Simulation summary

With r2SCAN on r2SCAN+rVV10 geometries, we obtain for a C atom (in a molecule with no bond to the surface; bonded to H, N and 2 C; one of 2 alike) of intact adsorbed SiH3(NiPr2) on non-crystalline Al2O3 carrying 7.2 OH per nm² of surface (surface concentration Γ = 0.90 nm⁻²) (remark: one small patch, and a learned potential made the glass; the surface is metastable, as it has a lower form) a ground-state QTAIM charge of C of 0.34 e, a final-state Bader charge of C, including the core-hole charge of -0.73 e, a change in adsorbate Bader electron population from the ground state to the core-hole state (overestimates electron transfer) of 0.07 and an initial-state C 1s CLS range over like atoms (max − min) of 0.05 eV.
Calculations on the W–Mg complex (W_Hf–Mg_Hf) in monoclinic HfO2 in P21/c, monoclinic (charge -2, spin 1, about C1 symmetry, nucleus: O with 1 Hf at 1.99 Å, 1 W at 2.00 Å and 1 Mg at 2.03 Å, 2.0 Å from the atom with the most spin) with r2SCAN on HSE06 geometries (remark: in a test radical the isotropic part was over 25% off the all-electron value) yield an isotropic part of the ¹⁷O hyperfine tensor of -3.23 MHz and a ¹⁷O dipolar hyperfine coupling T (A∥ = a_iso + 2T) of -2.13 MHz.
With r2SCAN+rVV10, we obtain for an F atom (bonded to Si; the higher in binding energy of 2 such) of intact adsorbed SiF4 on bare (0001)-oriented β-Si3N4 surface (surface concentration Γ = 0.67 nm⁻²) (remark: the surface is metastable, as it has a lower form; partly dissociated, with a bond stretched by over 18%; at best metastable, as a reacted form is lower) a F-Si bond distance of 1.56 Å and a height above the topmost non-hydrogen atom of the adsorbate-free surface of 2.6 Å.
Calculations on the SnS-type PbSnSeTe monolayer with an upper Sn–Se sublayer and a lower Pb–Te sublayer (energy-minimized from a polar starting model) with HSE06 on r2SCAN+rVV10 geometries (remark: not checked against measurements; another form is lower than the polar one) yield a valence band top relative to E_vac above the layer, at k = 0.82 kX on Γ–X of -4.892 eV and a CB edge position (0.89 of the way from the zone centre to Y) vs. top vacuum level of -3.311 eV.
With DFT-r2SCAN, we obtain for N on O's site next to Si on Y's site in cubic Y2O3 in Ia-3 (charge +3, C1 symmetry, local vibrational mode: the 5th highest of 5, shared by the defect's Si and N) (remark: its lab check passed, but had no case like this) a harmonic wavenumber shift Δν for ¹⁵N-for-¹⁴N substitution at the defect's nitrogen atom of -16.1 cm-1 and a change in harmonic wavenumber when the defect's silicon-28 atom is replaced by silicon-30 of -4.2 cm-1.
With r2SCAN on HSE06 geometries, we obtain for In on Ga's site next to Li on Ga's site in wurtzite GaN in P63mc (charge -1, spin 1/2, about Cs symmetry, nucleus: N with 4 Ga at 1.95 to 1.96 Å, 2.98 Å from the atom with the most spin, mean of 2 alike) a ¹⁴N NQCC of 0.23 MHz and a site spin magnetisation (Voronoi-cell integration) of 0.049 electrons.
Calculations on hydrogen interstitial (H_i) in amorphous In-Y oxide with In:Y = 5:1 with HSE06 (relaxed in HSE06) (remark: a learned potential made the glass; not checked against measurements) yield a standard deviation across sites of the minimum activation energy for a single proton jump to another O, in the +1 charge state of 0.26 eV.
Calculations on the reaction C=C + NH3 → C(NH2)-CH of one molecule with one C=C bond in hydrogenated amorphous carbon with 36 atomic percent hydrogen (simulated as C96H54) (at one 1.34 Å bond picked as typical, with the attacked C bonded to 1 H and 2 C, and the double bond's other C to 3 C at angles of 117° and 126° to the bond) with PBE0-D3(BJ) on r2SCAN+rVV10 geometries (remark: the same calculation in r2SCAN+rVV10 missed its lab check on reaction energies; the glass is a bond-switching model) yield a reaction energy ΔE referenced to the isolated molecule and the bare glass, negative if favorable of 1.13 eV.
With rev-vdW-DF2, we obtain for (CH3)2NNH2* → CH3N(CH2)NH2* + H* on acac-precovered Mo(110) (2.3 acac/nm²) (1.75 nm² cell, acac: acetylacetonate) (remark: this method missed its lab check on clean surfaces' barriers; the layer has a lower arrangement that the search missed) a reaction barrier measured from the adsorbed reactant of 0.48 eV.
With LAK on r2SCAN geometries, we obtain for an In atom (neighbours O at 2.05, 2.07, 2.18, 2.29 and 2.31 Å; nearest metal Ga at 3.11 Å; 2.08 Å from the defect) at an O vacancy holding one H (charge 0; as H on metal; the missing O was bonded to 1 In, 1 Ga and 2 Zn; nearest metals Ga at 2.0 Å, In at 2.1 Å, Zn at 2.1 Å, Ga at 2.9 Å and Zn at 3.3 Å) in amorphous InGaZnO4 quenched at 3 K/ps (remark: not checked against measurements; a learned potential made the glass; the isotropic part lacks core polarization; this form is never the stable one in HSE06) an isotropic hyperfine parameter a for In-115 of 601 MHz, a ¹¹⁵In hyperfine interaction along the principal axis of weakest coupling of 555 MHz, an intermediate-magnitude principal value of the ¹¹⁵In hyperfine tensor of 560 MHz and an A_max(¹¹⁵In) (hyperfine principal value of largest magnitude) of 687 MHz.
With r2SCAN+rVV10, we obtain for wz-Zn0.67Mg0.33O with Ga and compensating vacancies on 4.17% and 2.08% of the cation lattice sites, respectively (unstressed, disorder represented by a single Zn29Mg16Ga2O48 quasirandom cell) a mean basal-plane Born effective charge of Zn (⊥ c) of 2.01 e, a Z*33(Zn), mean, with axis 3 along c of 2.06 e, a mean basal-plane Born effective charge of Mg (⊥ c) of 1.89 e, a Z*33(Mg), mean, with axis 3 along c of 1.96 e, a mean basal-plane Born effective charge of Ga (⊥ c) of 2.73 e and a Z*33(Ga), mean, with axis 3 along c of 2.73 e.
Calculations on Sb/Pd(111) (single adatom, B step, triangular microfacet) with DFT-PBEsol (remark: the same calculation in r2SCAN+rVV10 missed its lab check on barriers; the program warned about an electronic state) yield a hopping activation energy on the upper side of the step, on the terrace of 0.130 eV, a diffusion barrier for hopping along the lower step edge of 0.607 eV, a step-descent barrier by hopping, from the upper step edge of 0.814 eV, an ESB for a descending hop (descent transition state relative to terrace transition state) of 0.830 eV, a downhill exchange barrier at the step, from the upper edge of 0.051 eV and an additional step-edge barrier for exchange descent, taken as descent saddle energy minus terrace saddle energy of 0.067 eV.
Calculations on Fe dopant on the Si sublattice at the C-core Lomer dislocation (pure edge) in cubic CSi in F-43m, cubic (Burgers vector 1/2⟨110⟩, line along ⟨110⟩, glide plane (001), core structure: 5/7 ring, one defect per 12.3 Å of line) with DFT-r2SCAN (remark: not checked against measurements; the crystal between the cell's cores is strongly sheared) yield an ε(+1/-1) − E_VBM,bulk at the core of 0.63 eV, a (+1/0) transition level above the bulk valence band maximum for the defect in bulk material of 0.65 eV and a (0/-1) transition level above the bulk valence band maximum for the defect in bulk material of 0.93 eV.
With PBEsol at r2SCAN's lattice, we obtain for C on As's site next to a vacancy of As in zinc-blende GaAs in F-43m (charge 0, C1 symmetry, local vibrational mode: the 3rd highest of 3, mainly a stretch of Ga-C) an ω_harm (64-site cell, 1 k-point) of 497 cm-1.
Calculations on one impact of a neutral 50 eV Ar atom on pristine (100) facet of TiN (arriving at 90° to the surface plane, directed at a point 0.1 Å from the center of the broadest gap among the uppermost atoms, line of approach 1.40 and 1.58 Å from two top nitrogen atoms, target at 0 K, depths beneath the host's outermost atom, negative toward the vacuum) with r2SCAN molecular dynamics (remark: one trajectory, not a mean) yield a slab KE at t = 29.7 fs of 15.73 eV, a slab KE at t = 94.5 fs of 10.99 eV, a slab KE at t = 137.8 fs of 16.20 eV, a slab KE at t = 159.8 fs of 19.41 eV, a slab KE at t = 190.6 fs of 18.99 eV and a slab KE at t = 232.2 fs of 15.15 eV.
Calculations on the fourth transition state in the aqueous cleavage of the Si-O bond of SiF3-OSiH3 (a cluster model of SiO2) by HF2⁻ (6 further explicit waters, etchant at 1 mol/L, associative path; at this point: Si-O breaks) with ωB97M-V/SMD//B3LYP-D4 yield an IAO net charge q(Si) of the central atom of 2.09 e and an IAO charge on the leaving O of -0.90 e.
Calculations on Ru segregant at the Ta-terminated Ir(111)/WC-type TaN(0001) coincidence interface (areal solute density 1/1.02 nm⁻², commensurate 16:13 surface cells, θ = 13.9°, ε(TaN) = 2.7%, 2.7%) with DFT-PBEsol (remark: the same calculation in r2SCAN missed its lab check; an idealized interface, with no sites tried inside the TaN; the conductor would break within itself first) yield a Rice-Wang change in cleavage work per impurity atom (negative when embrittling), impurity left on the Ir side of the cleaved interface of -0.12 eV.
Calculations on polar orthorhombic HfO2 doped with 3.12% Mg (cation-site basis) with both compensating (1.56%) and uncompensated (1.56%) vacancies on the O sites (stress-free boundary conditions, one quasirandom Hf31MgO62 simulation cell, whole-cell polarization switching that swaps polar and spacer layers) with DFT (LDA) (remark: the same calculation in r2SCAN+rVV10 missed its lab check; real films switch at far lower fields) yield an Ec,int from the path's maximum slope, forward direction of 16.3 MV/cm and an intrinsic Ec from the steepest slope of the path (backward) of 10.8 MV/cm.
Calculations on an O atom (bonded to 1 Ga and 3 Zn at 1.89 to 2.33 Å) in a-In–Ga–Zn–O with cation ratio In:Ga:Zn = 1:3:6 (quenched structure 7, no defects) with DFT-r2SCAN (remark: such values missed their lab check; a learned potential made the glass) yield a ¹⁷O quadrupole coupling constant (C_Q) of 2.45 MHz and an electric field gradient asymmetry parameter of 0.40.
Calculations on the NbOI2-type TaOClBr monolayer with Cl-bridged metal dimers (Cl and Br alternating on the bridges) (in a form with the metals paired across the other halogen, from a polar start, on its own relaxed lattice) with DFT-r2SCAN (remark: not checked against measurements; it has no polar well) yield a ΔE relative to the polar phase of -3.59 meV per 8-atom cell.
With DFT-r2SCAN, we obtain for tantalum substituted for tungsten at the (114)[1-10] symmetrical tilt grain boundary in C11b-structured WSi2 (ground-state solute position, one solute per 0.82 nm² of boundary) a d_min(Ta-Si) at the Ta solute of 2.57 Å, a d_min(Ta-W) at the Ta solute of 3.00 Å, a Bader charge of the Ta solute of 1.00 e and a Voronoi volume of the Ta solute of 14.7 Å³.
With PBE0-D3(BJ)//ωB97X-D3(BJ), we obtain for the gas-phase ion-pair formation e⁻ + Hf(NMe2)2(OH)2 → Hf(NMe2)(OH)2⁻ + NMe2⁺ (rearranged) + e⁻ (remark: not checked against measurements) an Eth (thermochemical, 0 K) of 9.37 eV.
Calculations on the etch step (*F)(*O)2(*OH)GaF2 → the surface without it + GaF3(g) (GaF3 leaving; once the site has reacted with 3 HF) on pristine (010) facet of β-phase Ga2O3 (lateral cell size: 1.37 nm²) with rev-vdW-DF2//r2SCAN+rVV10 (remark: not checked against measurements; it's only for a move to another site; the saddle may be that of another motion; the surface is metastable, as it has a lower form) yield an E_act of 1.69 eV and an Ea,rev (from adsorbed products) of 1.03 eV.
With optB88-vdW on rev-vdW-DF2 geometries, we obtain for an ordered monolayer of the carboxylic acid C7H5F9O2 (R-COOH → RCOO* + H*, R = 1H,1H,2H,2H-perfluorohexyl, H* on a surface anion) on bare (101) surface of anatase TiO2 (Γ = 2.07 molecules nm⁻², 2/cell) (remark: this kind of calculation missed its lab check; such changes were mostly too negative) a work function shift ΔΦ on coating (vacuum-level step, excluding band bending) of -0.45 eV.